Relaxed structures from a DFT study of the aqueous equilibrium [Ce(C3H3O4)(H2O)7]³⁺ ⇌ [Ce(C3H3O4)(OH)(H2O)6]²⁺ + H⁺; ligand, in any protonation state: malonate

They can include metastable forms and fragments. Learned potentials proposed many of the starting structures.

A dissolved species (3 C, 1 Ce, 19 H and 12 O atoms, charge +3, singlet), relaxed in B3LYP-D4 in a continuum of water:
35
pbc="F F F"
Ce 0.335 -0.701 0.534
O -0.565 -0.013 -1.35
C -1.675 0.367 -1.91
O -2.764 -0.148 -1.647
C -1.546 1.495 -2.91
C -1.082 2.794 -2.292
O -1.253 3.818 -3.111
O -0.588 2.918 -1.179
H -0.789 1.217 -3.665
H -2.497 1.659 -3.432
O -0.861 1.366 1.177
O 2.462 -1.335 -0.553
O 2.096 0.115 2.118
O 1.291 -2.698 1.704
O -0.574 -0.846 2.872
O 0.041 -2.765 -0.815
O 1.645 1.263 -0.354
O -1.979 -1.465 0.558
H -0.924 4.64 -2.696
H -0.47 1.852 1.921
H -0.886 1.995 0.423
H 3.004 -2.005 -0.104
H 3.045 -0.581 -0.743
H 3.008 -0.111 1.867
H 1.997 -0.163 3.043
H 0.679 -3.442 1.828
H 1.701 -2.537 2.57
H -0.978 -0.067 3.289
H -0.044 -1.279 3.56
H 0.768 -3.409 -0.806
H -0.766 -3.262 -0.603
H 2.101 1.77 0.337
H 1.022 1.889 -0.774
H -2.478 -1.246 1.361
H -2.476 -1.087 -0.217

A dissolved species (3 C, 1 Ce, 17 H and 11 O atoms, charge +3, singlet), relaxed in B3LYP-D4 in a continuum of water:
32
pbc="F F F"
Ce 0.564 -0.115 0.108
O -0.42 1.59 -0.817
C -1.523 2.126 -1.265
O -1.522 3.089 -2.018
C -2.828 1.533 -0.761
C -2.829 0.056 -0.509
O -1.847 -0.604 -0.169
O -4.009 -0.501 -0.653
H -3.032 2.008 0.219
H -3.654 1.808 -1.428
O 0.087 -1.164 -2.086
O 2.519 -1.59 -0.226
O 1.971 1.745 0.973
O 2.13 0.676 -1.663
O -0.143 -2.418 0.696
O -0.699 0.784 2.017
O 1.622 -0.684 2.321
H -3.97 -1.455 -0.44
H 0.867 -1.28 -2.654
H -0.349 -2.031 -2.04
H 2.584 -1.996 -1.107
H 2.618 -2.315 0.413
H 1.967 1.896 1.932
H 2.905 1.74 0.704
H 3.08 0.633 -1.467
H 1.957 1.584 -1.965
H -1.05 -2.552 1.015
H 0.428 -3.034 1.184
H -1.317 1.513 1.843
H -0.173 1.045 2.79
H 2.575 -0.505 2.386
H 1.494 -1.582 2.668

A dissolved species (3 C, 1 Ce, 17 H and 11 O atoms, charge +3, singlet), relaxed in B3LYP-D4 in a continuum of water:
32
pbc="F F F"
Ce 0.72 -0.549 -0.953
O -0.996 1.084 -0.349
C -2.131 1.05 0.139
O -2.998 0.122 -0.143
C -2.564 2.082 1.141
C -1.641 2.106 2.342
O -1.919 3.11 3.156
O -0.75 1.3 2.563
H -3.592 1.902 1.487
H -2.538 3.075 0.664
O 2.361 -1.891 0.402
O -1.524 -1.699 -1.484
O 0.337 0.38 -2.727
O 1.625 1.185 0.564
O -0.288 -1.137 1.254
O 2.99 -0.052 -1.772
O 1.208 -2.585 -2.26
H -1.683 -1.81 -2.437
H 3.147 -2.209 -0.073
H 3.722 -0.042 -1.134
H 0.005 1.28 -2.895
H 2.478 0.981 0.982
H -0.436 -0.361 1.842
H 0.882 -3.428 -1.901
H 2.147 -2.728 -2.468
H 2.694 -1.452 1.203
H 0.189 -1.799 1.78
H 1.01 1.403 1.289
H 3.092 0.744 -2.32
H -1.329 3.087 3.935
H -1.638 -2.58 -1.087
H -2.581 -0.567 -0.741

A dissolved species (3 C, 1 Ce, 15 H and 10 O atoms, charge +3, singlet), relaxed in B3LYP-D4 in a continuum of water:
29
pbc="F F F"
Ce -0.47 0.001 0.5
O 1.65 -0.609 -0.485
C 2.271 -0.205 -1.475
O 3.398 -0.756 -1.842
C 1.812 0.903 -2.376
C 0.982 1.998 -1.725
O 0.171 1.628 -0.762
O 1.041 3.152 -2.117
H 1.159 0.424 -3.131
H 2.662 1.338 -2.912
O -2.673 0.955 0.08
O -0.387 1.878 2.063
O -1.975 -0.739 2.321
O -1.043 -0.845 -1.736
O 1.13 -0.586 2.246
O -0.648 -2.448 0.488
H 3.63 -1.504 -1.255
H -2.777 1.408 -0.774
H -3.444 0.369 0.174
H -0.778 2.714 1.757
H -0.708 1.74 2.97
H -2.297 -0.031 2.904
H -1.634 -1.437 2.906
H -1.864 -1.363 -1.797
H -1.1 -0.164 -2.427
H 0.788 -0.646 3.154
H 1.672 -1.38 2.102
H -0.104 -2.899 -0.181
H -0.463 -2.894 1.332

A dissolved species (3 C, 1 Ce, 17 H and 11 O atoms, charge +3, singlet), relaxed in B3LYP-D4 in a continuum of water:
32
pbc="F F F"
Ce 0.752 0.393 0.29
O -1.194 0.78 -1.025
C -1.326 -0.433 -1.391
O -0.382 -1.233 -1.134
C -2.606 -0.921 -2.009
C -3.502 -1.528 -0.95
O -4.609 -2.037 -1.464
O -3.253 -1.549 0.245
H -3.147 -0.091 -2.489
H -2.393 -1.686 -2.77
O 1.147 2.609 -0.713
O -1.068 -0.594 1.589
O -0.289 2.12 1.67
O 1.871 -1.773 0.343
O 1.442 -0.094 2.615
O 3.05 1.152 0.662
O 1.794 0.244 -1.949
H -5.171 -2.409 -0.755
H 0.383 2.961 -1.202
H 1.446 3.325 -0.128
H -0.77 -1.237 2.253
H -1.872 -0.973 1.154
H -0.69 1.829 2.507
H 0.199 2.938 1.862
H 2.818 -1.782 0.563
H 1.763 -2.338 -0.441
H 1.535 0.689 3.185
H 2.247 -0.622 2.748
H 3.641 0.613 1.214
H 3.571 1.432 -0.11
H 2.092 -0.639 -2.223
H 2.523 0.855 -2.147

A dissolved species (3 C, 1 Ce, 17 H and 11 O atoms, charge +3, singlet), relaxed in B3LYP-D4 in a continuum of water:
32
pbc="F F F"
Ce 1.037 -0.454 -0.651
O -0.783 1.182 -0.42
C -1.238 1.901 0.477
O -0.486 2.502 1.354
C -2.718 2.108 0.621
C -3.466 0.796 0.733
O -4.773 0.966 0.622
O -2.953 -0.295 0.928
H -3.086 2.648 -0.267
H -2.952 2.722 1.503
O 2.486 -1.62 1.033
O -1.015 -1.702 -1.305
O 0.903 0.426 -2.485
O 1.938 1.433 0.831
O -0.283 -0.882 1.404
O 3.427 -0.224 -1.309
O 1.655 -2.605 -1.668
H -1.194 -1.721 -2.26
H 2.431 -2.59 0.992
H 4.08 -0.229 -0.59
H 0.257 1.07 -2.826
H 2.573 2.01 0.371
H -1.258 -0.757 1.324
H 1.178 -3.397 -1.369
H 2.6 -2.832 -1.657
H 2.317 -1.386 1.961
H -0.137 -1.739 1.834
H 2.401 1.11 1.625
H 3.644 0.538 -1.871
H -5.236 0.114 0.745
H -1.819 -1.341 -0.89
H 0.473 2.249 1.212

A dissolved species (3 C, 1 Ce, 15 H and 10 O atoms, charge +3, singlet), relaxed in B3LYP-D4 in a continuum of water:
29
pbc="F F F"
Ce 0.285 0.575 0.114
O 0.429 -0.635 -1.667
C 0.035 -1.724 -2.283
O 0.325 -1.954 -3.445
C -0.761 -2.722 -1.458
C -1.682 -2.137 -0.431
O -1.473 -1.086 0.182
O -2.748 -2.86 -0.2
H -1.306 -3.409 -2.117
H -0.022 -3.324 -0.895
O 1.475 -1.363 0.979
O -0.284 0.289 2.493
O 0.33 2.266 -1.634
O 0.729 2.726 1.263
O 2.668 1.04 -0.179
O -1.9 1.663 0.116
H -3.296 -2.46 0.506
H 1.936 -1.277 1.83
H 2.088 -1.814 0.374
H -0.807 -0.498 2.721
H -0.711 1.042 2.935
H 0.675 3.147 -1.41
H 0.732 2.015 -2.483
H 1.529 2.74 1.816
H 0.01 3.069 1.82
H 2.922 1.957 -0.38
H 3.275 0.73 0.515
H -1.915 2.635 0.126
H -2.536 1.37 0.792

A dissolved species (3 C, 1 Ce, 15 H and 10 O atoms, charge +3, singlet), relaxed in B3LYP-D4 in a continuum of water:
29
pbc="F F F"
Ce -0.755 -0.277 -0.009
O 0.516 1.795 -0.214
C 1.59 2.128 -0.714
O 1.935 3.383 -0.85
C 2.614 1.17 -1.256
C 2.643 -0.171 -0.575
O 1.655 -0.74 -0.115
O 3.836 -0.711 -0.544
H 2.334 0.979 -2.311
H 3.61 1.628 -1.265
O -2.541 1.295 -0.689
O 0.033 -1.336 2.113
O -0.691 -0.354 -2.045
O -1.475 1.183 1.923
O -0.672 -2.703 -0.503
O -2.851 -1.291 0.779
H -1.615 0.713 2.762
H -0.411 -3.297 0.22
H -3.029 1.092 -1.504
H -2.797 -2.158 1.217
H 0.606 -2.115 2.016
H -1.308 -0.737 -2.694
H 1.224 3.977 -0.533
H 3.805 -1.6 -0.135
H -0.13 -2.954 -1.269
H -0.844 1.895 2.123
H -0.654 -1.586 2.753
H -3.425 -0.74 1.337
H -3.205 1.535 -0.022

A dissolved species with 12 outer waters (3 C, 1 Ce, 43 H and 24 O atoms, charge +3, singlet), relaxed in B3LYP-D4 in a continuum of water:
71
pbc="F F F"
Ce -0.009 -0.349 -0.681
O -0.862 0.348 -2.63
C -1.931 0.831 -3.175
O -3.063 0.39 -2.943
C -1.728 2.001 -4.122
C -1.458 3.302 -3.393
O -1.926 4.351 -4.017
O -0.833 3.378 -2.333
H -0.84 1.808 -4.746
H -2.6 2.118 -4.776
O -1.007 1.822 0
O 1.909 -1.017 -1.94
O 1.826 0.448 0.686
O 0.804 -2.323 0.71
O -0.942 -0.437 1.688
O -0.439 -2.536 -1.845
O 1.301 1.653 -1.708
O -2.358 -0.883 -0.672
H -1.7 5.218 -3.53
H -0.398 2.23 0.67
H -1.047 2.434 -0.766
H 2.102 -1.976 -2.1
H 2.769 -0.559 -1.734
H 2.422 -0.127 1.23
H 1.565 1.244 1.22
H 0.117 -3.039 0.65
H 0.884 -2.101 1.662
H -1.542 0.29 1.984
H -0.239 -0.531 2.363
H 0.371 -3.052 -2.05
H -0.939 -3.109 -1.218
H 1.846 2.115 -1.053
H 0.648 2.309 -2.029
H -3.028 -0.771 0.062
H -2.787 -0.55 -1.499
O 4.112 0.335 -1.23
H 4.831 -0.22 -0.888
H 3.67 0.687 -0.436
O 3.294 -3.386 0.335
H 3.395 -4.204 0.847
H 2.361 -3.099 0.483
O 2.118 -3.677 -2.187
H 2.576 -4.087 -2.936
H 2.683 -3.815 -1.394
O -1.26 -4.019 0.329
H -1.201 -4.98 0.435
H -1.844 -3.684 1.054
O 3.525 -1.153 2.068
H 4.398 -0.804 2.303
H 3.679 -1.944 1.505
O -1.428 6.649 -2.899
H -2.033 6.835 -2.162
H -0.54 6.701 -2.509
O -4.238 -0.663 1.217
H -3.908 0.135 1.681
H -3.902 -1.413 1.751
O 0.753 2.546 1.941
H 1.219 3.391 2.027
H 0.621 2.196 2.863
O 0.558 1.336 4.343
H -0.326 1.297 4.738
H 0.768 0.407 4.099
O 1.131 -1.268 3.361
H 1.021 -1.939 4.052
H 2.089 -1.255 3.13
O -2.788 1.511 2.177
H -2.792 2.144 2.912
H -2.457 1.997 1.398
O -2.569 -2.645 2.274
H -2.476 -2.94 3.192
H -1.929 -1.904 2.163

A dissolved species with 12 outer waters (3 C, 1 Ce, 43 H and 24 O atoms, charge +3, singlet), relaxed in B3LYP-D4 in a continuum of water:
71
pbc="F F F"
Ce 0.074 -0.58 -0.705
O -0.738 0.093 -2.674
C -1.822 0.438 -3.287
O -2.905 -0.132 -3.115
C -1.695 1.612 -4.243
C -1.485 2.933 -3.529
O -2.073 3.939 -4.124
O -0.809 3.064 -2.507
H -0.802 1.458 -4.872
H -2.576 1.674 -4.89
O -1.24 1.513 -0.183
O 2.225 -1.19 -1.705
O 1.681 0.434 0.836
O 0.955 -2.481 0.613
O -0.901 -0.621 1.641
O -0.224 -2.648 -1.971
O 1.318 1.455 -1.676
O -2.3 -1.259 -0.725
H -1.892 4.822 -3.648
H -1.061 1.929 0.69
H -1.151 2.193 -0.881
H 2.381 -2.154 -1.847
H 3.008 -0.843 -1.211
H 2.61 0.341 0.489
H 1.712 0.051 1.754
H 0.298 -3.14 0.977
H 1.549 -2.244 1.342
H -1.068 0.283 2.03
H -0.261 -1.032 2.243
H 0.577 -3.213 -2.073
H -0.951 -3.248 -1.644
H 1.794 2.018 -1.047
H 0.639 2.033 -2.088
H -2.864 -0.737 -0.093
H -2.652 -1.017 -1.621
O 4.127 -0.138 -0.075
H 4.785 0.545 -0.273
H 4.398 -0.567 0.781
O -1.151 1.879 2.522
H -0.418 2.031 3.166
H -1.969 2.164 2.957
O -3.792 0.472 0.7
H -3.088 1.113 0.483
H -3.751 0.377 1.665
O 1.136 2.126 4.003
H 1.564 2.635 3.268
H 1.262 2.646 4.811
O 2.22 -3.87 -2.183
H 2.551 -4.226 -3.023
H 2.506 -4.498 -1.5
O 2.039 3.117 1.637
H 1.834 2.236 1.256
H 1.369 3.712 1.265
O -2.235 -4.097 -0.942
H -2.636 -3.229 -0.74
H -1.79 -4.341 -0.099
O -0.883 -4.212 1.483
H -1.588 -3.702 1.962
H -0.633 -4.951 2.058
O -1.677 6.263 -3.02
H -2.434 6.542 -2.479
H -0.921 6.268 -2.41
O -2.809 -2.544 2.399
H -2.953 -2.45 3.353
H -2.285 -1.756 2.14
O 1.991 -0.392 3.37
H 1.721 0.466 3.782
H 1.479 -1.082 3.819
O 4.499 -1.19 2.376
H 4.527 -2.158 2.424
H 3.653 -0.935 2.807

A dissolved species with 12 outer waters (3 C, 1 Ce, 41 H and 23 O atoms, charge +3, singlet), relaxed in B3LYP-D4 in a continuum of water:
68
pbc="F F F"
Ce -0.605 0.584 -1.029
O -2.05 1.994 -1.954
C -3.3 2.28 -2.152
O -3.682 2.984 -3.083
C -4.289 1.743 -1.13
C -4.016 0.349 -0.644
O -2.887 -0.154 -0.598
O -5.067 -0.302 -0.238
H -4.213 2.396 -0.24
H -5.316 1.821 -1.506
O -1.542 -0.883 -2.836
O 1.193 -0.844 -1.934
O 0.267 2.809 -0.603
O 0.443 1.472 -3.102
O -0.703 -1.677 0.026
O -1.49 1.257 1.184
O 1.248 0.404 0.692
H -4.8 -1.205 0.167
H -0.812 -1.253 -3.359
H -2.005 -1.659 -2.442
H 1.99 -0.372 -2.286
H 1.51 -1.587 -1.366
H -0.112 3.26 0.168
H 1.264 2.986 -0.565
H 1.43 1.428 -3.123
H 0.198 2.394 -3.277
H -1.337 -2.26 -0.471
H 0.15 -2.167 0.047
H -1.836 0.481 1.685
H -0.84 1.708 1.774
H 2.113 0.297 0.268
H 1.194 -0.3 1.398
O 2.787 3.443 -0.446
H 2.797 3.85 0.454
H 3.406 2.682 -0.409
O -2.573 -3.024 -1.362
H -2.455 -3.962 -1.576
H -3.269 -2.982 -0.667
O 4.513 1.26 -0.625
H 5.457 1.479 -0.685
H 4.463 0.516 -0.003
O 0.663 2.408 2.52
H 0.773 2.051 3.416
H 1.108 1.762 1.928
O -4.226 -2.498 0.823
H -3.576 -2.147 1.484
H -4.847 -3.065 1.307
O 3.635 -2.182 1.552
H 2.957 -1.751 2.121
H 4.239 -1.472 1.287
O 3.073 0.81 -2.909
H 3.677 0.995 -2.149
H 3.635 0.566 -3.659
O 1.741 -2.922 -0.22
H 2.525 -2.692 0.349
H 1.979 -3.717 -0.721
O -2.246 -1.223 2.231
H -1.556 -1.516 1.591
H -1.93 -1.493 3.106
O 2.41 4.53 2.055
H 1.783 3.822 2.333
H 3.138 4.49 2.693
O 0.391 -3.838 2.256
H -0.561 -3.923 2.091
H 0.793 -3.798 1.366
O 1.285 -1.307 2.728
H 1.068 -0.941 3.598
H 0.85 -2.196 2.673

A dissolved species with 12 outer waters (3 C, 1 Ce, 41 H and 23 O atoms, charge +3, singlet), relaxed in B3LYP-D4 in a continuum of water:
68
pbc="F F F"
Ce 0.538 0.31 -0.142
O -0.448 1.889 -1.365
C -1.491 2.133 -2.084
O -1.421 2.697 -3.181
C -2.83 1.728 -1.495
C -2.841 0.358 -0.871
O -1.852 -0.157 -0.335
O -3.985 -0.254 -0.917
H -3.05 2.44 -0.678
H -3.629 1.815 -2.24
O -0.087 -1.065 -2.155
O 2.22 -1.45 -0.323
O 1.803 2.422 0.277
O 2.033 0.73 -1.986
O -0.206 -1.679 1.182
O -0.64 1.365 1.635
O 2.013 0.207 1.939
H -3.925 -1.197 -0.487
H 0.717 -1.33 -2.629
H -0.529 -1.903 -1.869
H 2.668 -1.797 -1.131
H 2.297 -2.124 0.39
H 1.52 2.878 1.108
H 2.754 2.194 0.401
H 3.015 0.632 -1.927
H 1.82 1.456 -2.634
H -1.027 -1.654 1.742
H 0.476 -2.225 1.633
H -0.242 2.155 2.081
H -1.611 1.301 1.862
H 2.925 0.453 1.65
H 2.084 -0.685 2.312
O -3.753 -2.578 0.113
H -4.506 -3.211 -0.012
H -2.956 -2.964 -0.324
O -5.9 -4.21 -0.186
H -6.077 -4.458 -1.107
H -5.836 -5.056 0.286
O -1.27 -3.184 -0.908
H -0.925 -4.082 -1.019
H -0.825 -2.816 -0.11
O 2.004 -3.167 1.821
H 1.92 -4.12 1.658
H 2.582 -3.088 2.597
O -3.181 1 2.277
H -3.086 0.028 2.431
H -3.412 1.377 3.14
O 4.239 1.23 0.753
H 4.521 0.817 -0.097
H 5.034 1.613 1.152
O -0.31 5.971 2.277
H 0.362 6.64 2.068
H -0.75 6.309 3.073
O 0.74 3.482 2.542
H 0.373 4.403 2.493
H 1.231 3.424 3.376
O -2.611 -1.672 2.414
H -3.125 -2.098 1.682
H -2.766 -2.21 3.205
O 3.707 -2.306 -2.441
H 4.162 -3.156 -2.329
H 3.317 -2.338 -3.329
O 1.337 2.589 -3.81
H 0.378 2.725 -3.631
H 1.745 3.457 -3.664
O 4.686 0.183 -1.751
H 5.325 0.573 -2.367
H 4.554 -0.749 -2.039
